Computed values

hexagonal Hf6ZnGa2 (P-62m, No. 189), neutral Ga on the Hf site (4-fold site), 27-atom simulation cell by r2SCAN meta-GGA => average outward relaxation of the first-neighbor shell around the defect -0.063 Å, maximum host-atom displacement 0.178 Å
rhombohedral MgIn8Bi6 (R-3, No. 148), neutral In vacancy defect (11-fold site), 30-atom simulation cell by r2SCAN meta-GGA => average outward relaxation of the first-neighbor shell around the defect -0.066 Å, maximum host-atom displacement 0.247 Å
orthorhombic TaWS4 (Pmmn, No. 59), neutral S vacancy defect (next to 2 Ta and 1 W), 24-atom simulation cell by r²SCAN+D3(BJ) => average outward relaxation of the first-neighbor shell around the defect -0.100 Å, maximum host-atom displacement 0.113 Å
cubic HfPtNi4 (F-43m, No. 216), neutral Hf on the Ni site, 24-atom simulation cell by r2SCAN meta-GGA => average outward relaxation of the first-neighbor shell around the defect 0.047 Å, maximum host-atom displacement 0.158 Å
Cu7P (Fm-3m), neutral P-on-Cu antisite (next to 10 Cu and 2 P), 32-atom cell by r2SCAN meta-GGA => average outward relaxation of the first-neighbor shell around the defect 0.016 Å, maximum host-atom displacement 0.168 Å
orthorhombic CdPtRh2O6 (Cmmm, No. 65), neutral Rh vacancy defect, 30-atom simulation cell by r2SCAN meta-GGA => average outward relaxation of the first-neighbor shell around the defect 0.269 Å, maximum host-atom displacement 0.478 Å
monoclinic Ag2CdSnSe4 (Pm, No. 6), neutral Sn on the Cd site, 32-atom simulation cell by r2SCAN meta-GGA => average outward relaxation of the first-neighbor shell around the defect -0.062 Å, maximum host-atom displacement 0.579 Å
In7AlP7As (Pm), neutral In vacancy (site 4 of 7), 32-atom cell by r2SCAN meta-GGA => average outward relaxation of the first-neighbor shell around the defect -0.022 Å, maximum host-atom displacement 0.391 Å